Simulation summary

[SCAN+rVV10] BaNi2SnSb [#129]: electronic DOS in a window of about ±0.4 eV centered on the Fermi energy = 0.655 states/eV per atom
[r²SCAN] FeHfF6 [#225], In_Hf defect, 1 out of 4: electronic DOS in a window of about ±0.4 eV centered on the Fermi energy = 0.254 states/eV per atom, spin polarization around the Fermi energy = -100 %, total spin magnetic moment of the cell = 17 Bohr magnetons, maximum spin magnetic moment on a single atom = 3.919 Bohr magnetons
[PBEsol] AuSnBi [#216], neutral Bi_Sn defect, supercell of 24 atoms: electronic DOS in a window of about ±0.4 eV centered on the Fermi energy = 0.363 states/eV per atom
[rVV10] HfRhGe [#157], Zn_Ge defect (next to 3 Hf and 6 Rh), 1 out of 9: electronic DOS in a window of about ±0.4 eV centered on the Fermi energy = 0.583 states/eV per atom
[PBEsol] Sr3Mg2Au4Ga2 [#164], neutral V_Sr defect (12-fold site), supercell of 33 atoms: electronic DOS in a window of about ±0.4 eV centered on the Fermi energy = 0.515 states/eV per atom
[PBEsol] T′-lanthanum cuprate, Na_La defect, 1 out of 10: electronic DOS in a window of about ±0.4 eV centered on the Fermi energy = 0.702 states/eV per atom
[HSE06] VHf2TaC4 [#166], Ti_Hf defect, 1 out of 8: electronic DOS in a window of about ±0.4 eV centered on the Fermi energy = 0.255 states/eV per atom
[optPBE-vdW] Ru6Al5P [Immm]: electronic DOS in a window of about ±0.4 eV centered on the Fermi energy = 0.577 states/eV per atom
[HISS] NbCrN [#129]: electronic DOS in a window of about ±0.4 eV centered on the Fermi energy = 0.275 states/eV per atom
[r2SCAN+D3(BJ)-ATM] ScCu9Al2 [#12]: electronic DOS in a window of about ±0.4 eV centered on the Fermi energy = 0.447 states/eV per atom
[PBEsol] Mg5Zn [#123]: electronic DOS in a window of about ±0.4 eV centered on the Fermi energy = 0.401 states/eV per atom
[PBEsol] SrPt2Zn3 [P6/mmm], Zr substituting for Sr, 1 in 6: electronic DOS in a window of about ±0.4 eV centered on the Fermi energy = 0.397 states/eV per atom
[HISS] Ge2SbS3 [P-1]: electronic DOS in a window of about ±0.4 eV centered on the Fermi energy = 0.157 states/eV per atom
[r²SCAN] CoPd5 [#155], Ir_Co defect, 1 out of 4: electronic DOS in a window of about ±0.4 eV centered on the Fermi energy = 1.105 states/eV per atom, spin polarization around the Fermi energy = -34.85 %, total spin magnetic moment of the cell = 14.67 Bohr magnetons, maximum spin magnetic moment on a single atom = 2.359 Bohr magnetons
[rMS-RPBEl] MgLa14Bi [#123], neutral Mg_La defect (site 5 of 5), supercell of 32 atoms (remark: doubtful: the cells may differ in a second way, such as a distortion that only some of them made, so their differences needn't come from the stated change): electronic DOS in a window of about ±0.4 eV centered on the Fermi energy = 1.339 states/eV per atom
[SOGGA] Ga3Al2N4P [#8], Pb_Ga defect (next to 4 N), 1 out of 9: electronic DOS in a window of about ±0.4 eV centered on the Fermi energy = 0.116 states/eV per atom